Simulation summary

bare wurtzite ZnO(10-10) surface, C atom (in C2H5S; bonded to 3 H and C) of reacted EtSH (split into C2H5S (on Zn) and H (on O)), coverage 0.75 per nm² | PBEsol ΔSCF on r2SCAN+rVV10 geometries (remark: not checked against measurements; other products may be lower) | core-level C 1s binding-energy shift (relative to C bonded to 3 H and C in gaseous EtSH) -1.10 eV
amorphous Ga-Zn oxide (Ga:Zn = 1:5), O atom (bonded to 4 Zn; 3.89 Å from the defect) at interstitial H (charge -1; as H on metal; nearest metals Zn at 1.6 Å, Zn at 1.7 Å, Zn at 3.1 Å, Zn at 3.5 Å and Ga at 3.5 Å) | r2SCAN (remark: such values missed their lab check; a learned potential made the glass; usually not the lowest form at this charge; includes a lasting rearrangement of the glass) | quadrupole coupling C_Q of ¹⁷O -1.69 MHz | field-gradient asymmetry η 0.21
WOCl4 adsorbed on bare CoSi2(111), ending in a Si-Co-Si trilayer, coverage 0.91 per nm², intact | r2SCAN+rVV10 (remark: partly dissociated, with a bond stretched by over 18%; at best metastable, as a reacted form is lower in r2SCAN+rVV10) | shortest bond from adsorbate W to surface Co 2.72 Å | shortest bond from adsorbate W to surface Si 2.52 Å | shortest bond from adsorbate Cl to surface Si 2.27 Å | shortest bond from adsorbate Cl to surface Co 2.34 Å | shortest bond from adsorbate O to surface Si 1.72 Å | largest change in W-Cl bond length on adsorption 0.561 Å
gaseous ScPhCl2, name: dichloro(phenyl)scandium | binary-encounter-Bethe (BEB) theory on Hartree-Fock orbitals with an ωB97M-V threshold (remark: not checked against measurements) | peak total electron-impact ionization cross section 21.2 Å² | electron energy at the peak of the ionization cross section 72 eV
monoclinic HfO2, Nb–C defect pair (NbHf–CO), in its lowest form at each charge | DD-r2SCAN (remark: the supercell may bias an open shell's anisotropy; not checked against measurements) | slope of the formation energy with tensile biaxial strain in the (001) plane (charge -2, Fermi level at the valence band top) -116 meV/% | slope of the formation energy with tensile strain under uniaxial stress along [100] (charge -2, Fermi level at the valence band top) -131 meV/%
rutile TiO2, Mo interstitial defect (Mo_i) | r2SCAN (remark: the guest may have taken a host atom's site) | distance from the Mo atom to its nearest neighbour, O (charge +4) 1.82 Å
Re(0001) with adsorbed OH and no other surface species or termination layer, coverage 0.95 per nm², intact | r2SCAN+rVV10 (remark: this method missed its lab check) | adsorption energy (negative if bound) -3.92 eV
monoclinic Ga2O3, substitutional Zr impurity at the Ga site (ZrGa), octahedral Ga site, charge +1 | HSE06 (partly with r2SCAN force constants) + T-matrix (remark: not checked against measurements; the defect's scattering is probably a little low; a charged defect's resonance can depend on the cell's size) | lowest resonant phonon-scattering frequency (sharp or broad, from the scattering phase shifts) 3.0 THz
CHC(O)CC(O)O + O → CC(O)CC(O)O + OH reaction with all species adsorbed on Ir(100) | RPBE//rev-vdW-DF2 (remark: a lower minimum lies just before the saddle) | activation barrier from the separately adsorbed reactants 0.78 eV
HfZrO4 (Pc, No. 7), Si–La defect pair (SiHf–LaHf), polar orthorhombic phase, Hf and Zr in alternate (001) planes, charge 0, spin 1/2, about C1 symmetry, nucleus: Zr with 7 O at 2.05 to 2.26 Å, 2.26 Å from the atom with the most spin | r2SCAN on HSE06 geometries (remark: a lower, rearranged state exists; the isotropic part lacks core polarization; in a test radical the isotropic part was over 25% off the all-electron value) | axial ⁹¹Zr hyperfine coupling b (A∥ = a + 2b) 0.45 MHz
HF-mediated oxidation of the Si-H linkage of cluster SiH(GeH3)2-H (SiGe model) by peracetic acid in H2O, 3 further explicit waters, etchant at 1 mol/L, its parts already together, one-step oxidation | ωB97M-V/SMD//B3LYP-D4 (remark: this method missed its lab check; the change with temperature is unreliable) | Gibbs energy barrier at 80 °C (largest rise from the reactants or any minimum reached first) 152.2 kJ/mol | log10 of the Eyring rate per bond in s⁻¹ (80 °C, 1 mol/L of preassociated etchant) -9.6
short-circuited Mo(110)/wurtzite Al0.67Sc0.33N(0001)/Mo(110) capacitor, 8 cation planes thick, ordered alloy with zigzag chains of the rarer cation, bcc Mo strained to fit the film, single domain, with Ti in place of the metal of the electrode's first plane at its top interface, polarized toward the top interface | RPBE on r2SCAN+rVV10 geometries (remark: the same calculation in HSE06 missed its lab check; an interface reacted) | electron barrier (interface that the polarization points away from) 0.92 eV | electron barrier (interface that the polarization points toward) 0.74 eV | hole barrier (interface that the polarization points away from) 2.03 eV | hole barrier (interface that the polarization points toward) 2.21 eV